Simulation summary

Task: estimate the transition-state theory on rev-vdW-DF2//r²SCAN+rVV10 (no better than guessing on published processes) result for the initial uptake of HfCl4 after the inhibitor 1,2,4-triazole (100 Pa; a full layer wherever it stays) on clean W(110) vs. a-Si3N4, σ(NH2) = 4.3 nm⁻², σ(NH) = 4.3 nm⁻² (precursor at 10 Pa) (remark: this method missed its lab check on sticking probabilities; first steps on ideal surfaces, not a film's selectivity; one patch of a glass that a learned potential made; the slab has a lower form; this approach missed its lab check on selectivity; uptake on Si3N4 may be too high; uptake on W(110) may be too high).
Answer: log10 of the W(110)/Si3N4 uptake rate ratio at 150 °C 0.0 and log10 of the W(110)/Si3N4 uptake rate ratio at 250 °C -0.5